First-principles data

We ran r2SCAN on Th3Pd3Sb4 in No. 220 and found that its volume is 24.4 A^3/atom. When BaSn2TeSe2 (01-12) in No. 164 is calculated with r2SCAN+rVV10, the ionisation energy is 4.03 eV.